According to r2SCAN, an O atom (bonded to 3 Ga at 1.85 to 2.16 Å) in amorphous In-Ga-Zn oxide (In:Ga:Zn = 1:4:1) (defect-free, quenched sample 5) (remark: such values missed their lab check; a learned potential made the glass) has an electric quadrupole coupling constant C_Q of the O-17 nucleus of -6.03 MHz and a quadrupolar asymmetry parameter ηQ of 0.78.